r2SCAN+rVV10 with HSE06 band edges run on In3AlAs4 (P-43m), interstitial Fe, an ordered alloy, in the growth that favours it most, with chemical potentials relative to the elements of -0.01 eV for Fe (remark: a lower state may be missing; not checked against measurements) finished: formation energy in the +3 charge state with the Fermi level at the valence band maximum = 0.87 eV, formation energy in the +2 charge state with the Fermi level at the valence band maximum = 0.80 eV, formation energy in the +1 charge state with the Fermi level at the valence band maximum = 1.36 eV, defect formation energy E^f for a mid-gap Fermi level = 1.84 eV
r2SCAN+rVV10 run on 6-cation-layer rutile (P42/mnm) TiO2(100) slab in vacuum, 2×2 periodicity, each surface with 1 × (3 O swapped for 2 N) per 54 Å² cell (remark: not checked against measurements) finished: cation Bader charge averaged over cation layer 1 (layer 1 at the face with the higher vacuum level) = 2.20 e, cation Bader charge averaged over cation layer 2 (layer 1 at the face with the higher vacuum level) = 2.30 e, cation Bader charge averaged over cation layer 3 (layer 1 at the face with the higher vacuum level) = 2.35 e, cation Bader charge averaged over cation layer 4 (layer 1 at the face with the higher vacuum level) = 2.35 e, cation Bader charge averaged over cation layer 5 (layer 1 at the face with the higher vacuum level) = 2.30 e, cation Bader charge averaged over cation layer 6 (layer 1 at the face with the higher vacuum level) = 2.19 e
DD-r2SCAN run on diamond (C), beryllium-vacancy complex, lowest-energy configuration for each charge state finished: lowest eigenvalue of the elastic dipole tensor in charge state -2, with the Fermi level at the VBM (positive for lattice expansion) = -12.0 eV, elastic dipole P_mid (intermediate eigenvalue, positive for outward expansion of the crystal), charge -2, EF = VBM = 14.7 eV, P_max(q = -2, EF = E_VBM), largest eigenvalue of the elastic dipole tensor (positive = expansion) = 14.7 eV
PBEsol ΔSCF on r2SCAN+rVV10 geometries run on pristine monoclinic ZrO2(-111), C atom (bonded to O, and to Zr of the surface) of intact adsorbed CO, at a coverage of 0.75/nm² (remark: its lab check passed, but had no case like this; less sure, as electrons probably drifted into a level that the hole pulls down) finished: EB(C 1s) (adsorbate-free surface E_vac = 0, calibrated to one experimental line) = 293.56 eV
GGA-PBEsol run on Co at the [1-10] Σ19 (331) symmetric tilt GB in fcc Cu, 0.9 solute atoms/nm² (remark: the same calculation in r2SCAN missed its lab check; the solute's site lies off the boundary plane) finished: E_seg at the most stable site (reference: most stable site in bulk Cu, negative = bound) = 0.04 eV
DD-PBE0 on HSE06 geometries run on low quartz (SiO2), substitutional germanium impurity at the silicon site adjacent to a substitutional gallium impurity at the silicon site, charge +1, spin 1, about C1 symmetry, nucleus: Ge with 4 O at 1.70 to 1.83 Å, part of the defect, 1.83 Å from the atom with the most spin (remark: the isotropic part lacks core polarization) finished: isotropic hyperfine coupling A_iso of the ⁷³Ge nucleus = 7.71 MHz, uniaxial part (A∥ − A_iso)/2 of the Ge-73 hyperfine tensor = 0.23 MHz
rev-vdW-DF2 run on clean AlN(10-10) surface, ordered monolayer of the carboxylic acid C12H22O2 (R-COOH → RCOO* + H*, R = undec-10-enyl, H* on a surface anion), packing density 2.59 molecules/nm², 2 per supercell (remark: this kind of calculation missed its lab check; such tilts were far too large) finished: average chain tilt angle with respect to the surface normal = 64.5 degrees
ωB97M-V/SMD//B3LYP-D4 run on the aqueous cleavage of the Zr-O bond of Zr(OH)3-OZr(OH)3 (a cluster model of ZrO2) by water, no further explicit waters, etchant at 1 mol/L, hydrolysis (remark: this method missed its lab check; the metal has fewer neighbors than in many solids, so may react far more easily than its film; the metal may hold too few waters; ωB97M-V's barriers on metals are below measured ones; forms with a further bridge, which can be much lower, were left out) finished: gas-phase electronic energy component of the Gibbs free energy of activation at 25 °C = 31.9 kJ/mol, continuum solvation correction ΔΔG_solv to the free-energy barrier at 25 °C = 20.8 kJ/mol, ΔZPE‡ at 25 °C = -2.3 kJ/mol, thermal enthalpy part of the Gibbs energy barrier at 25 °C = -3.7 kJ/mol, entropic barrier −TΔS‡ at 25 °C = 7.7 kJ/mol
r2SCAN on HSE06 geometries run on alpha-Al2O3 (R-3c, #167), substitutional nitrogen impurity at the oxygen site adjacent to a substitutional calcium impurity at the aluminum site, q = -1, S = 1/2, approximately C1 symmetry finished: sum of Al atomic spin populations = 0.00 electrons, sum of Ca atomic spin populations = 0.03 electrons, sum of N atomic spin populations = 0.84 electrons, sum of O atomic spin populations = 0.13 electrons
optB88-vdW on rev-vdW-DF2 geometries run on clean RuAl(110) surface, ordered monolayer of the phosphonic acid C7H9O3P (R-PO(OH)2 → RPO3H* + ½ H2, R = benzyl), packing density 3.99 molecules/nm², 2 per supercell (remark: this kind of calculation missed its lab check; r2SCAN+rVV10's magnetism here may be an artefact; such changes were mostly too negative; noisy by about 0.05 eV) finished: work function shift relative to the uncoated surface = -1.38 eV
ωB97M-V//r2SCAN+rVV10 run on (110) facet of NiF2, reaction Ni* + 2 F* + pyridine(g) → Ni vacancy + NiF2(py)(g) (py = pyridine) at a top Ni atom (originally bonded to 5 F), surface area of 1.20 nm² per cell (remark: not checked against measurements) finished: overall reaction energy per atom removed = 4.14 eV
r2SCAN+rVV10 run on bare Ru(0001) surface, gain peak (mostly the C-H stretch of CH bonded to two C and Ru; the higher in wavenumber of 2 such) in the infrared difference spectrum (after less before, reacting groups only, field normal to the surface, 20 cm-1 line width) of the step RuCp2 → Ru(C5H5)* + C5H5*, in-plane cell area of 1.0 nm² (remark: such values missed their lab check in r2SCAN+rVV10; the product may have lower forms) finished: harmonic frequency ω = 3239 cm⁻¹
HSE06 run on Si on Hf's site near the interface of monoclinic HfO2(001) on amorphous SiO2, 5.8 Å into the monoclinic HfO2 from interface 1, at a site bonded to 7 O (remark: one site in one model; this method missed its lab check) finished: isotropic HFCC (29Si) of the atom with the largest spin population, charge state -1 = -1691.6 MHz
RPBE run on Sn migration along the coincidence-lattice interface of Rh(111) with Si-terminated 3C-SiC(111), coincidence-site match of 4:3 surface cells, θ = 30°, SiC strain 0.7%, 0.7% (remark: the same calculation in r2SCAN missed its lab check; an idealized interface) finished: Q = E_f + Em along [-101] (E_f = 0 if no defect must form) = 2.73 eV, Q = E_f + Em along [1-21] (E_f = 0 if no defect must form) = 2.73 eV, activation energy difference relative to bulk diffusion, along the easiest direction = -0.43 eV, Qgb,min − Q_bulk + E_seg = -0.56 eV
optB88-vdW//rev-vdW-DF2 run on reaction AlCl3* → AlCl2* + Cl* on Al-terminated Al3Ta(110) precovered with 8.6 CH3 per nm², in-plane cell area 1.4 nm² (remark: the same calculation in rev-vdW-DF2 missed its lab check on clean surfaces' barriers; the layer has a lower arrangement that the search missed; any barrier to entering the layer is left out; no saddle was found on the path) finished: apparent barrier along the proposed path, referenced to the gas-phase reactant = 1.14 eV
harmonic transition-state theory on rev-vdW-DF2 run on AlI3* → AlI2* + I* on Al/Ir-terminated IrAl(110) with 2.9 preadsorbed PF3 per nm², in-plane cell area 1.02 nm² (remark: this method missed its lab check on clean surfaces' barriers; an adsorbed state may be short-lived; the saddle has no imaginary mode on a rigid slab; the layer rearranges into a higher form than its reference, and a lower one may exist; may be too fast, as any rise to the separated fragments isn't counted) finished: log10 of the rate constant of the forward reaction in s⁻¹ at 200 °C = 11.9, log10 of the rate constant of the forward reaction in s⁻¹ at 300 °C = 12.0, log10 of the rate constant of the forward reaction in s⁻¹ at 400 °C = 12.1